With PBEsol, we obtain for a neutral missing O atom (site 2 of 4) in CuLa₃O₆ (Cmc2₁) (40-atom simulation cell) a net spin magnetization integrated over the cell of 6 μB and a max. atomic spin moment m_s of 0.785 μB.
Calculations on a (100) slab of Mo₃Hf₂Si₄ (P2₁/c) (thickness t = 12.5 Å) with PET-OMat-S (machine-learned potential) yield a surface energy per unit area of 1.9 J/m².
With PBEsol, we obtain for Cs4Na4Tl4BiSb3 (R3m) an average volume per atom of 38 Å^3/atom.
With TM, we obtain for Pd3CuGa2 (P4/mmm) (remark: doubtful) a DOS within ~0.2 eV of E_F of 0.404 states/eV per atom.
With HSE06, we obtain for CaMg8Rh4 (I4/mmm) an isotropic shear modulus μ (Hill approximation) of 33.50 GPa, a modulus of elasticity (Hill average) of 87.72 GPa, an elastic constant C11 of 149.5 GPa, an elastic constant C12 of 40.32 GPa, an elastic constant C13 of 36.01 GPa and an elastic constant C33 of 166.1 GPa.
Calculations on an isolated sheet of Mn₂SSe₂ (R-3m) (thickness 1 layer) with rVV10 yield an average nearest-neighbor distance of 2.518 Å, a thickness t measured between outermost atomic centres of 5.943 Å and a unit-cell parameter a of 3.563 Å.
With MACE-MPA-0+D3(BJ) (machine-learned potential), we obtain for Y₃NdS₆ (P2₁/m) an average volume per atom of 23 Å^3/atom.
With LDA, we obtain for a (001) slab of Cu₄Y (I4/mmm) (thickness t = 4.4 Å) a DOS within ~0.2 eV of E_F of 0.520 states/eV per atom.
With PBEsol, we obtain for In substituting for Ga in BaAu2GaGe (I-4m2) (11.1% In) a DOS within ~0.4 eV of E_F of 0.475 states/eV per atom.
With HSE06, we obtain for Cl substituting for Br (next to 2 Mg and 1 Ni) in Mg2NiBr6 (C2/m) (1 in 18) a theoretical highest occupied to lowest unoccupied eigenvalue gap of 3.523 eV, a net spin magnetization integrated over the cell of 6 μB and a max. atomic spin moment m_s of 1.621 μB.
Calculations on a neutral Rh vacancy in V6RhCu (Pm-3) (32-atom cell, from the pure elements) with PET-OMat-S (machine-learned potential) yield a formation energy of 3.7 eV.
Calculations on a neutral missing In atom in SnInAu (P6₃mc) (24-atom supercell, elemental reference states) with HSE06 (remark: doubtful: it includes the strain energy of another functional's geometry) yield a formation energy of 0.5 eV.
With vdW-DF2, we obtain for a (100) slab of ordered Cd₀.₂Hg₀.₈S₀.₂Se₀.₈ (I-4m2) (thickness t = 8.6 Å) an E_vac − E_VBM of 5.7 eV.
With AM05, we obtain for the (11-20) surface of Cd4ZnSe2Te3 (R3m) (4.4 Å film) a CBM depth below vacuum of 3.3 eV.
With LDA, we obtain for a neutral missing S atom in AuNaS (P6₃/mmc) (24-atom simulation cell) a theoretical highest occupied to lowest unoccupied eigenvalue gap of 0.000 eV.
Calculations on a film with its surfaces parallel to the (11-20) planes of Nb₂Ta₂C₃ (thickness ≈ 8 Å, indices referred to the ordered cell) with r2SCAN yield a DOS within ~0.2 eV of E_F of 0.528 states/eV per atom.
With HSE06, we obtain for a (010) slab of ordered Mg₀.₂Zn₀.₈Se₀.₈Te₀.₂ (Cm) (thickness t = 6.1 Å) an E_vac − E_VBM of 6.2 eV.
With PBEsol, we obtain for a film with its surfaces parallel to the (001) planes of InTi (~10 Å slab cut parallel to {10-10} of the hexagonal parent structure, with Au occupying the outermost In sites) a net spin moment of 0.4 μ_B/atom.
With PBEsol, we obtain for a (100) slab of PtSnO₄ (Cmmm) (thickness t = 13.1 Å) a surface energy per unit area of 1.6 J/m².
With PBEsol, we obtain for a neutral missing Na atom (16-fold site) in Sn₁₂SrNa₁₀ (I-43m) (46-atom supercell, elemental reference states) a formation energy of 1.7 eV.
With HISS, we obtain for Pb₃Ti₈SiN₄ (R-3m) a DOS within ~0.4 eV of E_F of 0.443 states/eV per atom and a mixing energy relative to Ti₂PbN and Ti₂SiN in the R-3m structure of 39.32 meV atom⁻¹.
With PBEsol, we obtain for a (10-10) slab of Ni₃Ti₃GeSi₂ (P-62m) (thickness t = 5.3 Å) a DOS within ~0.2 eV of E_F of 1.159 states/eV per atom.
With r2SCAN+D3(BJ), we obtain for a neutral missing Sc atom (4-fold site) in Sc₂Ba₂O₅ (Ima2) (36-atom simulation cell) a net spin magnetization integrated over the cell of 3 μB and a max. atomic spin moment m_s of 0.782 μB.
With r2SCAN, we obtain for a neutral Fe vacancy (site 1 of 3) in Fe5Ga3 (Cmmm) (32-atom cell, Fe-rich) a formation energy of 1.5 eV.
Calculations on SrYAuSe2S (Pm) with r2SCAN (remark: doubtful) yield a reciprocal of the direction-averaged inverse hole effective mass of 0.625 m_e.
Calculations on a (11-20) slab of AgNa₄I₅ (R-3m) (thickness t = 4.5 Å) with r2SCAN-L yield an E_vac − E_VBM of 5.5 eV.
With HISS, we obtain for ordered Li₂TlI₀.₅Cl₂.₅ (I-42m) an aggregate shear-wave velocity V_S of 1.412 km/s and a Debye temperature from elastic constants of 161.0 K.
With PBEsol, we obtain for BiAgOSe (P4/nmm) an enthalpy of formation of -0.7 eV/atom.
With LMBJ, we obtain for neutral As on the B site (site 2 of 4) in Ga₂B₄As₃Sb₃ (P3m1) (36-atom simulation cell) (remark: doubtful) a net spin magnetization integrated over the cell of 0.361 μB and a max. atomic spin moment m_s of 0.018 μB.
With PET-OMat-S+D3(BJ) (machine-learned potential), we obtain for a neutral missing In atom (site 3 of 3) in Al₂In₅Sb₇ (P1) (42-atom supercell, elemental reference states) a formation energy of 2.0 eV.
With SevenNet-0 (machine-learned potential), we obtain for ordered Sc₂Si₀.₅Ge₁.₅O₇ (P1) an average volume per atom of 12 Å^3/atom.
With PBEsol, we obtain for the (0001) surface of Sc4IrNi2 (R-3m) (14.4 Å film) a vacuum work function of 2.6 eV.